Simulation summary

The (010) facet of Ba2MgAl2As4 (C2/m, No. 12) (thickness t = 6.1 Å) was studied in r2SCAN+rVV10 (remark: doubtful: the cell's symmetry or starting geometry may have kept it from a lower structure), where its work function equals 3.4 eV.

Within DFT-LDA, a thin (100)-oriented layer of GeTe (thickness ≈ 12 Å, Cd substituted for the outermost Ge) (remark: doubtful) is found to have a work function of 4.9 eV.

Within HSEsol, the (110) facet of Ni5Ge (Cmme, No. 67) (thickness t = 6.0 Å) (remark: doubtful) is found to have a work function of 4.7 eV.

Within GGA-PBEsol, I substituting for Te (6-fold site) in a sheet of Bi3Te4 (25% I) (remark: doubtful) is found to have a work function of 4.4 eV.

The (101) surface of Zr4AuGe (P4/mcc) (4.2 Å film) was studied in HSE06 hybrid DFT, where its work function equals 3.7 eV.

The (11-20) surface of CsCrSe2 (R-3m) (3.9 Å film) was studied in GGA-PBEsol, where its work function equals 3.2 eV.

The (001) facet of ordered Ta0.8Nb0.2 (I4/m, No. 87) (thickness t = 9.8 Å) was studied in GGA-PBEsol, where its work function equals 3.8 eV.

The (001) surface of TiRuO4 (P21/c) (7.3 Å film) was studied in DFT-LDA, where its work function equals 5.9 eV.

Within vdW-DF-cx, the (10-10) facet of LaIr (P6_3/mmc, No. 194) (thickness t = 15.4 Å) is found to have a work function of 1.8 eV.

Within r2SCAN-L, the (110) facet of Sc5RhGa4 (P4/mmm, No. 123) (thickness t = 9.3 Å) is found to have a work function of 3.8 eV.

The (110) facet of MgInSnBi (P4mm, No. 99) (thickness t = 7.3 Å) was studied in r2SCAN meta-GGA, where its work function equals 4.1 eV.

The (100) facet of CoCu4Al5 (C2/m, No. 12) (thickness t = 15.0 Å) was studied in GGA-PBEsol, where its work function equals 4.2 eV.